Calculated properties

r2SCAN meta-GGA gives Zn2AcPN4 (I-42m, no. 121) ((100) plane strained biaxially by +2.25%, remaining dimensions unchanged) (remark: without LO-TO splitting) a maximum zone-center phonon frequency (no LO-TO splitting) of 821 cm^-1.